formula & symmetry & functional & site moments (Cu) [μB] & site moments (Cr) [μB] \\
\hline
cubic CuCdCr4S8 & #216 & DFT-r2SCAN & -0.21 & 2.75 \\